Pt$_{3}$N (space group P6$_{3}$22), constrained to the Ni$_{3}$N lattice by DFT-HSE06 -> calculated energy gap 0.00 eV
ZrMoIr$_{2}$Si$_{2}$ (space group Pmc2$_{1}$), at 2 GPa by DFT-r2SCAN -> calculated energy gap 0.00 eV
Pb3C2Ge (space group Cmc21) by DFT-PBEsol -> average volume per atom 21.8 Å3/atom
MgCdZn2O4 (space group Amm2), +1% uniaxial strain along [100] by DFT-PBEsol -> average volume per atom 13.5 Å3/atom